DFT results

We ran r2SCAN on monoclinic lithium aluminum sulfate (C2/m, No. 12) and found that its n-type DOS effective mass is 0.60 m0, its effective density of states for electrons at T = 300 K is 1.2e+19 cm^-3, its splitting between the lowest and second-lowest conduction bands is 1.43 eV, its effective mass (holes) is 2.1 m0, its density-of-states mass m$_{d}$* for holes is 2.4 m0 and its effective density of states for holes at T = 300 K is 9.4e+19 cm^-3.
When phase III potassium nitrate is calculated with r2SCAN, the n-type DOS effective mass is 3.3 m0, the effective density of states for electrons at T = 300 K is 1.5e+20 cm^-3, the splitting between the lowest and second-lowest conduction bands is 4.33 eV, the effective mass (holes) is 4.1 m0, the density-of-states mass m$_{d}$* for holes is 4.7 m0 and the effective density of states for holes at T = 300 K is 2.5e+20 cm^-3.
We ran r2SCAN on tetragonal Cd1 H5 Rb3 (I4/mcm, No. 140) and found that its n-type DOS effective mass is 1.6 m0, its effective density of states for electrons at T = 300 K is 5.3e+19 cm^-3, its splitting between the lowest and second-lowest conduction bands is 0.00 eV, its effective mass (holes) is 1.4 m0, its density-of-states mass m$_{d}$* for holes is 1.3 m0 and its effective density of states for holes at T = 300 K is 3.9e+19 cm^-3.
We ran r2SCAN on rhombohedral B9 Li1 O15 Sr1 (R3c, No. 161) and found that its n-type DOS effective mass is 0.62 m0, its effective density of states for electrons at T = 300 K is 1.2e+19 cm^-3, its splitting between the lowest and second-lowest conduction bands is 1.08 eV, its effective mass (holes) is 15 m0, its density-of-states mass m$_{d}$* for holes is 17 m0 and its effective density of states for holes at T = 300 K is 1.8e+21 cm^-3.
When trigonal Au2 Cr1 Fe1 S4 (P$\bar{3}$m1, No. 164) is calculated with r2SCAN, the n-type DOS effective mass is 1.9 m0, the effective density of states for electrons at T = 300 K is 6.6e+19 cm^-3, the splitting between the lowest CB and the next like-spin CB is 0.54 eV, the effective mass (holes) is 0.70 m0, the density-of-states mass m$_{d}$* for holes is 1.2 m0 and the effective density of states for holes at T = 300 K is 3.3e+19 cm^-3.
We ran r2SCAN on trigonal K3 O6 Rb1 Se2 (P$\bar{3}$, No. 147) and found that its n-type DOS effective mass is 2.2 m0, its effective density of states for electrons at T = 300 K is 8.2e+19 cm^-3, its splitting between the lowest and second-lowest conduction bands is 0.53 eV, its effective mass (holes) is 5.0 m0, its density-of-states mass m$_{d}$* for holes is 4.1 m0 and its effective density of states for holes at T = 300 K is 2.1e+20 cm^-3.
We ran r2SCAN on monoclinic O7 Rb2 Se2 (C2/c, No. 15) and found that its n-type DOS effective mass is 0.74 m0, its effective density of states for electrons at T = 300 K is 1.6e+19 cm^-3, its splitting between the lowest and second-lowest conduction bands is 0.59 eV, its effective mass (holes) is 31 m0, its density-of-states mass m$_{d}$* for holes is 23 m0 and its effective density of states for holes at T = 300 K is 2.9e+21 cm^-3.
When monoclinic Np1 O8 Pa1 Sr2 (P2/m, No. 10) is calculated with r2SCAN, the n-type DOS effective mass is 11 m0, the effective density of states for electrons at T = 300 K is 9.7e+20 cm^-3, the splitting between the lowest and second-lowest conduction bands is 0.42 eV, the effective mass (holes) is 3.3 m0, the density-of-states mass m$_{d}$* for holes is 4.1 m0 and the effective density of states for holes at T = 300 K is 2.1e+20 cm^-3.
When K2Fe3(P2O7)2·2H2O (P21/c) is calculated with r2SCAN+U, the n-type DOS effective mass is 12 m0, the effective density of states for electrons at T = 300 K is 1.1e+21 cm^-3, the splitting between the lowest CB and the next like-spin CB is 0.10 eV, the density-of-states mass m$_{d}$* for holes is 22 m0, the effective density of states for holes at T = 300 K is 2.6e+21 cm^-3 and the splitting between the top valence band and the next same-spin band is 0.10 eV.
When KBaScCl6 (P-31c) is calculated with r2SCAN+rVV10, the n-type DOS effective mass is 36 m0, the effective density of states for electrons at T = 300 K is 5.5e+21 cm^-3, the splitting between the lowest and second-lowest conduction bands is 0.00 eV, the effective mass (holes) is 2.9 m0, the density-of-states mass m$_{d}$* for holes is 3.5 m0 and the effective density of states for holes at T = 300 K is 1.7e+20 cm^-3.
When monoclinic Cl6 Cu2 K2 Pd1 (C2/m, No. 12) is calculated with r2SCAN+rVV10, the n-type DOS effective mass is 4.8 m0, the effective density of states for electrons at T = 300 K is 2.7e+20 cm^-3, the splitting between the lowest and second-lowest conduction bands is 3.27 eV, the effective mass (holes) is 7.3 m0, the density-of-states mass m$_{d}$* for holes is 7.2 m0 and the effective density of states for holes at T = 300 K is 4.9e+20 cm^-3.
We ran r2SCAN on Gd3BiO3 (C2/m) and found that its n-type DOS effective mass is 3.2 m0, its effective density of states for electrons at T = 300 K is 1.5e+20 cm^-3, its splitting between the lowest CB and the next like-spin CB is 0.03 eV, its effective mass (holes) is 0.34 m0, its density-of-states mass m$_{d}$* for holes is 1.6 m0 and its effective density of states for holes at T = 300 K is 5.2e+19 cm^-3.
We ran r2SCAN+rVV10 on C18H12O6Si (P-1) and found that its n-type DOS effective mass is 14 m0, its effective density of states for electrons at T = 300 K is 1.3e+21 cm^-3, its splitting between the lowest and second-lowest conduction bands is 0.09 eV, its effective mass (holes) is 9.0 m0, its density-of-states mass m$_{d}$* for holes is 8.5 m0 and its effective density of states for holes at T = 300 K is 6.2e+20 cm^-3.
We ran r2SCAN on cubic perovskite barium cerate and found that its n-type DOS effective mass is 47 m0, its effective density of states for electrons at T = 300 K is 8.1e+21 cm^-3, its splitting between the lowest and second-lowest conduction bands is 0.15 eV, its effective mass (holes) is 1.0 m0, its density-of-states mass m$_{d}$* for holes is 4.5 m0 and its effective density of states for holes at T = 300 K is 2.4e+20 cm^-3.
We ran r2SCAN on Tl2Cr2AsS6 (C2/m) and found that its n-type DOS effective mass is 4.4 m0, its effective density of states for electrons at T = 300 K is 2.3e+20 cm^-3, its splitting between the lowest CB and the next like-spin CB is 0.72 eV, its effective mass (holes) is 1.1 m0, its density-of-states mass m$_{d}$* for holes is 3.6 m0 and its effective density of states for holes at T = 300 K is 1.7e+20 cm^-3.
When tetragonal Ca1 Li2 Pu1 S4 (I$\bar{4}$m2, No. 119) is calculated with r2SCAN, the n-type DOS effective mass is 19 m0, the effective density of states for electrons at T = 300 K is 2.2e+21 cm^-3, the splitting between the lowest CB and the next like-spin CB is 0.00 eV, the effective mass (holes) is 4.2 m0, the density-of-states mass m$_{d}$* for holes is 5.1 m0 and the effective density of states for holes at T = 300 K is 2.9e+20 cm^-3.
When Rb2Li2HfTe4 (C222) is calculated with r2SCAN+rVV10, the n-type DOS effective mass is 1.5 m0, the effective density of states for electrons at T = 300 K is 4.4e+19 cm^-3, the splitting between the lowest and second-lowest conduction bands is 0.14 eV, the effective mass (holes) is 0.71 m0, the density-of-states mass m$_{d}$* for holes is 0.70 m0 and the effective density of states for holes at T = 300 K is 1.5e+19 cm^-3.
When CrV5O12 (C2) is calculated with r2SCAN+U, the n-type DOS effective mass is 1.2 m0, the effective density of states for electrons at T = 300 K is 3.2e+19 cm^-3, the splitting between the lowest CB and the next like-spin CB is 0.29 eV, the opposite-spin CB edge relative to the overall CB minimum is 0.70 eV, the effective mass (holes) is 13 m0 and the density-of-states mass m$_{d}$* for holes is 12 m0.
We ran r2SCAN+rVV10 on orthorhombic In1 K3 P2 (Ibam, No. 72) and found that its n-type DOS effective mass is 0.20 m0, its effective density of states for electrons at T = 300 K is 2.2e+18 cm^-3, its splitting between the lowest and second-lowest conduction bands is 1.08 eV, its effective mass (holes) is 2.8 m0, its density-of-states mass m$_{d}$* for holes is 3.8 m0 and its effective density of states for holes at T = 300 K is 1.9e+20 cm^-3.
When monoclinic Ag1 F6 Zn2 (C2/m, No. 12) is calculated with r2SCAN, the n-type DOS effective mass is 6.5 m0, the effective density of states for electrons at T = 300 K is 4.1e+20 cm^-3, the splitting between the lowest CB and the next like-spin CB is 3.40 eV, the effective mass (holes) is 2.3 m0, the density-of-states mass m$_{d}$* for holes is 4.8 m0 and the effective density of states for holes at T = 300 K is 2.6e+20 cm^-3.
When monoclinic C$_{5}$H$_{6}$N$_{4}$O (P2$_{1}$/c, No. 14) is calculated with r2SCAN+rVV10, the n-type DOS effective mass is 4.0 m0, the effective density of states for electrons at T = 300 K is 2e+20 cm^-3, the splitting between the lowest and second-lowest conduction bands is 0.00 eV, the effective mass (holes) is 9.5 m0, the density-of-states mass m$_{d}$* for holes is 13 m0 and the effective density of states for holes at T = 300 K is 1.1e+21 cm^-3.
We ran r2SCAN+U on trigonal Ac3 Al2 Cr1 O9 (P$\bar{3}$m1, No. 164) and found that its n-type DOS effective mass is 2.4 m0, its effective density of states for electrons at T = 300 K is 9.4e+19 cm^-3, its splitting between the lowest CB and the next like-spin CB is 0.20 eV, its effective mass (holes) is 3.9 m0, its density-of-states mass m$_{d}$* for holes is 4.7 m0 and its effective density of states for holes at T = 300 K is 2.6e+20 cm^-3.
When orthorhombic C$_{12}$H$_{17}$N$_{4}$O$_{6}$P (Pmn2$_{1}$, No. 31) is calculated with r2SCAN+rVV10, the n-type DOS effective mass is 3.9 m0, the effective density of states for electrons at T = 300 K is 1.9e+20 cm^-3, the splitting between the lowest and second-lowest conduction bands is 0.00 eV, the effective mass (holes) is 19 m0, the density-of-states mass m$_{d}$* for holes is 12 m0 and the effective density of states for holes at T = 300 K is 1e+21 cm^-3.
When triclinic CH$_{4}$BaN$_{6}$O$_{4}$ (P$\bar{1}$, No. 2) is calculated with r2SCAN+rVV10, the n-type DOS effective mass is 10 m0, the effective density of states for electrons at T = 300 K is 8.1e+20 cm^-3, the splitting between the lowest and second-lowest conduction bands is 0.03 eV, the effective mass (holes) is 16 m0, the density-of-states mass m$_{d}$* for holes is 16 m0 and the effective density of states for holes at T = 300 K is 1.6e+21 cm^-3.